Calculated properties

With DFT-HSE06, we obtain for interstitial H in amorphous InGaZnO4 (cooled at 3 K/ps) (168-atom sample no. 7, Fermi level at the conduction band minimum, against ½H2) (remark: a learned potential made the glass; the activation energy is too high, to judge by measurements) an E_f + Em (lowest formation energy, long-range migration barrier), q = +1 of 0.39 eV.